{"formula": "orthorhombic Ti6CuRhPt4", "sg": "Pmmm", "xc": "PET-OMAD-S (machine-learned potential)", "volume per atom [Å³ per atom]": 15}
{"formula": "monoclinic Ti5Co2", "sg": "C2/c", "xc": "GGA-PBEsol", "remark": "without LO-TO splitting", "highest-frequency Γ mode without LO–TO splitting [cm-1]": 349}